formula; symmetry; case; method; shortest helium-ruthenium distance [Å]; distance between the He atom and the closest Ru site of the perfect lattice [Å]
Ru2Al3; I4/mmm; He_{i}, He at its preferred site, with 2 Ru in its coordination shell; r2SCAN; 1.79; 1.51